First-principles data

Pt2InSb (P-6m2, no. 187)
functional: r²SCAN+rVV10
net magnetization: 0.00 μB per atom

ThRu2SiC (Cmcm, no. 63), spin polarization neglected
functional: r²SCAN
ρ: 9.97 g/cc
cohesive energy: 6.84 eV per atom
Fermi-level density of states: 0.367 per eV per atom

MgGeTeO6 (P-31c, no. 163)
functional: r²SCAN
ρ: 5.47 g/cc
E_hull (compound itself excluded from the hull): -3 meV per atom
cohesive energy: 4.56 eV per atom

Ba3Ca2Si2N6 (C2/c), (11-1) surface
functional: r²SCAN
ionization potential (IP): 1.94 eV

ThIr2O6(10-11) surface (P-31m, no. 162)
functional: r²SCAN
work function: 4.77 eV

Ag8Ga8TeSe7S8 (P1, no. 1)
functional: r²SCANh
net magnetization: 0.00 μB per atom

NbPd2(001) surface (Immm, no. 71)
functional: the study of adsorption in BEEF-vdW (on RPBE's structures)
Bayesian error estimate for the CO adsorption energy (BEEF-vdW): 0.15 eV

YHf2N3 (P-3m1, no. 164)
functional: GGA-PBEsol
ρ: 11.08 g/cc
E_hull (compound itself excluded from the hull): 8 meV per atom
Fermi-level density of states: 0.25 per eV per atom

Ga15Sn8IrO32(101) surface (P1, no. 1)
functional: r²SCAN
E_surf: 0.67 J/m2

cubic dititanium carbide
functional: r²SCAN
specific surface energy of the easiest face in its most favourable termination: 2.31 J/m2
work function of the most stable termination of the lowest-energy surface: 4.66 eV

Zr6O(010) surface (P2221, no. 17)
functional: r²SCAN
E_surf: 1.88 J/m2

LuCo3CuB (P6/mmm)
functional: r²SCAN
remark: the magnetic order is undecided
max. atomic moment: 1.00 Bohr magnetons
saturation magnetisation μ_0M_s: 0.39 T
magnitude of the spin polarization at the Fermi level: 50 %
E(lowest non-FM order) − E(FM): 4 meV per magnetic atom

Sr16ZnCo7Nb8O48 (Fm-3m)
functional: r²SCAN+U
atomic volume: 11.9 Å³/atom

zinc silicate phase II
functional: py-sc-fermi, on r²SCAN's energies with HSE06's band edges
base-10 logarithm of the conduction-band electron concentration (cm⁻³) at room temperature: 14.4
depth of the electron chemical potential below the bottom of the conduction band at room temperature: 0.26 eV
log10 of the dissolved n-type dopant concentration (atoms/cm³): 16.6

CdIn3AsTe4 (P1)
functional: HSE
calculated smallest direct band-gap energy Eg,dir: 1.35 eV

CuBe2GaS4(110) surface (I-42m, no. 121)
functional: r²SCAN
E_surf: 0.61 J/m2

GaAlAsP (I212121)
functional: r²SCAN
formation energy per atom: -0.58 eV per atom

Na2MgCrF7 (Imma, no. 74)
functional: r²SCAN+U
remark: the magnetic order is undecided
net magnetization: 0.27 μB per atom

Ag2ZnSiSe4 (Pc, no. 7)
functional: r²SCAN+rVV10
ρ: 5.45 g/cc
E_hull (compound itself excluded from the hull): 12 meV per atom
cohesive energy: 3.40 eV per atom

NaNdO2 (I41/amd, no. 141)
functional: HSE
remark: 4f levels left out
calculated band gap Eg: 4.93 eV

La4GeAsTe2 (P2/m)
functional: r²SCAN+rVV10
formation energy per atom: -1.72 eV per atom

Cd2SnGeP4 (I-4)
functional: the study of doping limits (r²SCAN, against HSE06's band edges)
n-type Fermi-level pinning position below the conduction band edge: -0.153 eV
VBM-referenced Fermi energy at the hole-doping limit: 0.17 eV

Sc2S5O13 (P-1, no. 2)
functional: r²SCAN+rVV10
ρ: 2.96 g/cc
E_hull (compound itself excluded from the hull): 198 meV per atom
cohesive energy: 4.86 eV per atom

Ca3AgO4 (Pm-3m)
functional: r²SCAN
ρ: 4.55 g/cc
E_hull (compound itself excluded from the hull): 7 meV per atom
cohesive energy: 5.03 eV per atom
Fermi-level density of states: 0.16 per eV per atom